Simulation summary

Compound; Symmetry; Method; Result
BaSeO4; Pnma; r²SCAN with independent particles and HSE06's gap; "Abbe number 61.4; polarization anisotropy of the absorption onset 0.23 eV; ε_∞ (IPA) 3.01; photovoltaic efficiency limit for an absorber thickness of 500 nm 0.0 %; α at λ = 589 nm 0.00 per μm"
monoclinic Cu2SnSeS2; Cc, no. 9; r²SCANh; mean atomic volume 21 Å³ per atom
rhombohedral KScO2; R-3m, no. 166; r²SCAN; formation energy from the elements -3.0 eV/atom
tetragonal Gd2O2Te; I4/mmm, no. 139; r²SCAN; "largest atomic magnetic moment 6.85 Bohr magnetons; spontaneous magnetization 0.00 T; magnetic energy difference ΔE = E_other − E_FM (lowest-energy other order) -6 meV per magnetic atom"